{"formula": "gas-phase reaction Ir(Me-amd)(cod) + NH3 → Ir(NH2)(cod) + HMe-amd", "case": "Me-amd: N,N'-dimethylacetamidinato, cod: 1,5-cyclooctadiene", "xc": "PBE0-D3(BJ)", "remark": "not checked against measurements; the saddle lies below the separated products; the reactants first form a complex; the barrier from the reactants' complex may be much higher", "single-step enthalpy of the transition state relative to separated reactants at 298 K [kJ mol⁻¹]": -18.0, "ΔS^‡ of the elementary step at 298 K and 1 bar, vs. separated reactants [J/(mol K)]": -180}
{"formula": "beta-silicon nitride", "sg": "P6_3/m, no. 176", "case": "Si self-interstitial, charge -3, spin 1/2, about C3h symmetry, nucleus: N with 3 Si at 1.70 to 1.81 Å, 3.01 Å from the atom with the most spin, mean of 6 alike", "xc": "PBEsol on HSE06 geometries", "¹⁴N Fermi contact hyperfine constant [MHz]": 3.79, "nitrogen-14 anisotropic hyperfine parameter (A∥ − a)/2 [MHz]": 1.65, "C_Q(¹⁴N) [MHz]": -2.19, "spin density integrated over the atom's Voronoi cell [electrons]": 0.036}
{"formula": "clean NiAl(110) surface", "case": "O atom (in C5MoO5; bonded to C; one of 5 alike) of reacted Mo(CO)6 (split into C5MoO5 (on Al and Ni) and CO (on Ni)), 1.08 nm⁻² coverage", "xc": "r²SCAN ΔSCF on r²SCAN+rVV10 geometries", "remark": "not checked against measurements; other products may be lower", "shift in oxygen 1s binding energy, referred to the vacuum level by adding the adsorbate-free surface's work function, from that of oxygen bonded to carbon in molybdenum hexacarbonyl vapor [eV]": -2.48, "initial-state part of the O 1s shift (relative to O bonded to C in gaseous hexacarbonylmolybdenum, after adding the adsorbate-free surface's work function) [eV]": -0.22, "final-state (screening) part of the O 1s shift (relative to O bonded to C in gaseous hexacarbonylmolybdenum, after adding the adsorbate-free surface's work function) [eV]": -2.26}
{"formula": "free pair of neutral magnesium and phosphorus atoms", "case": "lowest state found, referenced to the free atoms", "xc": "scalar-relativistic LDA", "remark": "not checked against measurements", "interaction potential at an internuclear distance of 1.5 Å [eV]": 7.812, "interaction potential at an internuclear distance of 1.6 Å [eV]": 4.812, "interaction potential at an internuclear distance of 1.8 Å [eV]": 1.131, "interaction potential at an internuclear distance of 2 Å [eV]": -0.517, "interaction potential at an internuclear distance of 2.2 Å [eV]": -1.059}